Simulation summary

| Crystal | Space group | System | Method | Remark | Result |
|---|---|---|---|---|---|
| MnNiSn(11-20) surface | P6_3/mmc, hexagonal | 8.6 Å thick film | GGA-PBEsol | - | density of states within about 0.2 eV of the Fermi level 0.812 states/eV per atom; spin polarisation near the Fermi level -33.05 %; largest spin moment on one atom 3.571 μB |
| TaMoN2 | P-3m1 | - | mBEEF | - | density of states within about 0.2 eV of the Fermi level 0.384 states/eV per atom; mean Fermi velocity 6.332 10⁵ m/s |
| ZrNiSi2 | Cmcm | (001) surface, 3.8 Å film | LDA | - | density of states within about 0.2 eV of the Fermi level 0.688 states/eV per atom |
| Zr2NiAsP(11-20) surface | P6_3/mmc, hexagonal | 7.6 Å thick film | HSE12 | - | density of states within about 0.2 eV of the Fermi level 0.368 states/eV per atom |
| Zr4BTe4 | C2/m | - | N12 | - | density of states within about 0.2 eV of the Fermi level 0.358 states/eV per atom |
| W7Ag | Cmmm, orthorhombic | - | HISS | - | density of states within about 0.2 eV of the Fermi level 0.344 states/eV per atom |
| Nb4Pt | C2/m | (100) surface, 19.9 Å film | r²SCAN | - | density of states within about 0.2 eV of the Fermi level 0.938 states/eV per atom |
| Ti2NbMo3(010) surface | Amm2, orthorhombic | 6.5 Å thick film | r²SCAN | - | density of states within about 0.2 eV of the Fermi level 1.262 states/eV per atom |
| Sr4RhAg2 | - | (110) film, roughly 13 angstroms thick, using the ordered phase's crystallographic axes, outermost strontium atoms replaced by barium | r²SCAN | - | density of states within about 0.2 eV of the Fermi level 0.641 states/eV per atom |
| perovskite rubidium copper trifluoride(100) surface | I4/mcm, tetragonal | 11.8 Å thick film | vdW-DF3-opt2 | - | density of states within about 0.2 eV of the Fermi level 0.243 states/eV per atom |
| Mg5Hf3(110) surface | P4/mmm, tetragonal | 4.4 Å thick film | HSE | - | density of states within about 0.2 eV of the Fermi level 0.609 states/eV per atom |
| Rh3Sn(100) surface | I4/mmm, tetragonal | 7.9 Å thick film | r²SCAN | - | density of states within about 0.2 eV of the Fermi level 0.923 states/eV per atom |
| Fe4Co4PtNi | Amm2, orthorhombic | - | r²SCAN | - | density of states within about 0.2 eV of the Fermi level 0.747 states/eV per atom; spin polarisation near the Fermi level -65.28 %; largest spin moment on one atom 2.954 μB |
| La2Pd6In(10-11) surface | P-3m1, trigonal | 11.6 Å thick film | SG4 | - | density of states within about 0.2 eV of the Fermi level 0.320 states/eV per atom |
| PtCuGa4(101) surface | P4/mmm, tetragonal | 10.1 Å thick film | GGA-PBEsol | - | density of states within about 0.2 eV of the Fermi level 0.404 states/eV per atom |
| YRuSn2(001) surface | Cmcm, orthorhombic | 14.7 Å thick film | GGA-PBEsol | - | density of states within about 0.2 eV of the Fermi level 0.567 states/eV per atom |
| TiTa4W5 | P4/mmm | (110) surface, 4.5 Å film | r²SCAN | doubtful | density of states within about 0.2 eV of the Fermi level 1.413 states/eV per atom |
| Ir8Co(100) surface | I4/mmm, tetragonal | 8.0 Å thick film | HSE | - | density of states within about 0.2 eV of the Fermi level 0.721 states/eV per atom; spin polarisation near the Fermi level 12.61 %; largest spin moment on one atom 2.313 μB |
| Zr4Ag(101) surface | I4/m, tetragonal | 3.6 Å thick film | r²SCAN | - | density of states within about 0.2 eV of the Fermi level 1.691 states/eV per atom |
| Nb2WMo(110) surface | P4/mmm, tetragonal | 4.5 Å thick film | r²SCAN | doubtful | density of states within about 0.2 eV of the Fermi level 1.457 states/eV per atom |
| ZrTi2Nb2N5(110) surface | I4mm, tetragonal | 8.7 Å thick film | optB88-vdW | - | density of states within about 0.2 eV of the Fermi level 0.421 states/eV per atom |
| MgTi(101) surface | P4/nmm, tetragonal | 8.2 Å thick film | GGA-PBEsol | - | density of states within about 0.2 eV of the Fermi level 1.024 states/eV per atom |
| NbPd | C2/m | (100) surface, 4.5 Å film | r²SCAN+SOC | doubtful | density of states within about 0.2 eV of the Fermi level 0.760 states/eV per atom |
| BaSbAs(11-20) surface | P3m1, trigonal | 12.0 Å thick film | r²SCAN+SOC | - | density of states within about 0.2 eV of the Fermi level 0.308 states/eV per atom |